First-principles data

Crystal; Space group; Case; Theory; Result
Ga6NP2As3; Pm; O substituting for N, 1 in 4; SevenNet-0+D3(BJ) (machine-learned potential); substitution energy -2.34 eV
Pt4In; I4/m, tetragonal; (100) face, 12.5 Å thin film; r²SCAN+SOC; work function 5.02 eV